DFT results

formula; symmetry; system; method; hole effective mass (harmonic mean over directions) [m_0]; total energy per atom referenced to zero strain [meV/atom]; average in-plane stress (tensile positive) [GPa]
Na2Zn3Te4; P-43m; +0.5% biaxial strain in the (111) plane; LDA; 0.234; 0.104; 0.151